First-principles data

DFT-r2SCAN predicts that KBeSb (P63/mmc) has a calculated density of 3.39 g/cm3, a ΔE vs. competing phases of 23 meV atom⁻¹ and an E_coh of 2.76 eV per atom.
DFT-r2SCAN gives V3Si5P (C2) a calculated density of 4.84 g/cm3, a ΔE vs. competing phases of 43 meV atom⁻¹, an E_coh of 5.00 eV per atom and a DOS at the Fermi level of 0.42 per eV per atom.
DFT-PBE predicts that Ba2IrSi5 (Amm2) has a calculated density of 5.81 g/cm3, a ΔE vs. competing phases of 34 meV atom⁻¹, an E_coh of 4.70 eV per atom and a DOS at the Fermi level of 0.44 per eV per atom.
r²SCAN+rVV10 gives KSr(OH)Se·4H2O (P4mm) a calculated density of 2.78 g/cm3, a ΔE vs. competing phases of 15 meV atom⁻¹ and an E_coh of 3.71 eV per atom.
DFT-r2SCAN gives CsSiBr3 (R3m) a calculated density of 3.65 g/cm3, a ΔE vs. competing phases of 139 meV atom⁻¹ and an E_coh of 3.00 eV per atom.
DFT-r2SCAN predicts that La2Ni2O5 (I4/mmm) has a calculated density of 7.19 g/cm3, a ΔE vs. competing phases of 179 meV atom⁻¹, an E_coh of 5.87 eV per atom and a DOS at the Fermi level of 0.20 per eV per atom.
DFT-r2SCAN gives WOsB4 (P-6m2) a calculated density of 12.50 g/cm3, an E_coh of 7.11 eV per atom and a DOS at the Fermi level of 0.29 per eV per atom.
In experiments on Cu3V2O8 (P-1), the density is 4.5 g/cm³ (mcbirneyite, calculated from X-ray cell). DFT-r2SCAN predicts that alpha-Cu3V2O8 (P-1) has a calculated density of 4.50 g/cm3.